Simulation summary

Within SevenNet-l3i5 (machine-learned potential), Ba₂SrCdFe₂O₆ [#12] is found to have a transverse speed of sound in a polycrystal of 2.777 km/s and an elastic Debye temperature of 363.1 K.
Zn3CdTeSe3 [R3m] was studied in Stillinger-Weber (force field), where its transverse speed of sound in a polycrystal equals 2.361 km/s and its elastic Debye temperature equals 267.0 K.
Pd2SiGe [Pmc21] was studied in MACE-MPA-0 (machine-learned potential), where its transverse speed of sound in a polycrystal equals 2.436 km/s and its elastic Debye temperature equals 325.7 K.
In₂Al₂As₃Sb [#38] was studied in LDA, where its transverse speed of sound in a polycrystal equals 2.468 km/s and its elastic Debye temperature equals 275.4 K.
Within PET-OMAD-S (machine-learned potential), Ti₄C₃N [#221] is found to have a transverse speed of sound in a polycrystal of 5.696 km/s and an elastic Debye temperature of 881.0 K.
Within MACE-MPA-0 (machine-learned potential), Ba₂SiGeO₆ [#4] is found to have a transverse speed of sound in a polycrystal of 2.405 km/s and an elastic Debye temperature of 308.5 K.
B₄SbAs₃ [#215] was studied in AM05, where its transverse speed of sound in a polycrystal equals 4.539 km/s and its elastic Debye temperature equals 607.0 K.
Li₃GaAlInO₆ [#8] was studied in MACE-MPA-0 (machine-learned potential), where its transverse speed of sound in a polycrystal equals 3.864 km/s and its elastic Debye temperature equals 599.0 K.
Within MACE-MPA-0+D3(BJ) (machine-learned potential), Cd2Zn2Te3Se [Fmm2] is found to have a transverse speed of sound in a polycrystal of 1.668 km/s and an elastic Debye temperature of 179.6 K.
Within PET-MAD-S 1.6+D3(BJ) (machine-learned potential), Sc4In2GaAlN8 [Cm] is found to have a transverse speed of sound in a polycrystal of 4.783 km/s and an elastic Debye temperature of 713.5 K.
Within SevenNet-l3i5 (machine-learned potential), Cd₂Hg₃ZnSe₃Te₃ [#8] is found to have a transverse speed of sound in a polycrystal of 1.354 km/s and an elastic Debye temperature of 142.4 K.
Ca₂Cd₂SbAsI₂ [#42] was studied in PBE, where its transverse speed of sound in a polycrystal equals 1.010 km/s and its elastic Debye temperature equals 97.50 K.
Cu7Au2Zn3 [P321] was studied in PET-OMAD-S (machine-learned potential), where its transverse speed of sound in a polycrystal equals 1.800 km/s and its elastic Debye temperature equals 257.9 K.
Within MACE-MPA-0+D3(BJ) (machine-learned potential), Si3GeC4 [P-43m] is found to have a transverse speed of sound in a polycrystal of 6.101 km/s and an elastic Debye temperature of 911.0 K.
CaMgCo₄S₈ [#216] was studied in PET-OMat-S (machine-learned potential), where its transverse speed of sound in a polycrystal equals 2.849 km/s and its elastic Debye temperature equals 366.1 K.
Ti₈Mn₄Be₃Os [#221] was studied in PBE, where its transverse speed of sound in a polycrystal equals 2.980 km/s and its elastic Debye temperature equals 420.2 K.